Calculated properties

ordered ZrAs0.5P0.5 in R3m was studied in r²SCAN, where its P 3p orbital occupancy per atom equals 3.7 and its P 3p-band center vs. EF (occupied states) equals -4.21 eV.
Bi2MgTiO6 in P1 was studied in r²SCAN, where its electron effective mass equals 0.39 m_e.